DFT results

With DFT (PBEsol), we obtain for Ti at the Σ19 (331)[1-10] symmetric tilt grain boundary in fcc Cu (one solute atom per 1.11 nm²) (remark: the same calculation in r2SCAN missed its lab check) a min E_seg vs. substitutional solute in bulk Cu (E_seg < 0: segregation favored) of -0.36 eV.